Computed values

Calculations on tetragonal Ti2CO(100) (I4_1/amd) with r2SCAN yield a r2SCAN molecular adsorption energy of NH3 of -0.86 eV.